{"formula": "Ba2CaGa", "sg": "P4/mmm", "xc": "r²SCAN", "magnitude of CQ(Ca) [MHz]": 1.16, "highest zero-field quadrupole resonance frequency of the Ca nuclei [MHz]": 0.249, "electric field gradient Vzz at Ga [×10²¹ V/m²]": -1.88, "gallium electric field gradient (EFG) asymmetry parameter": 0.00, "magnitude of CQ(Ga) [MHz]": 7.77, "highest zero-field quadrupole resonance frequency of the Ga nuclei [MHz]": 3.88}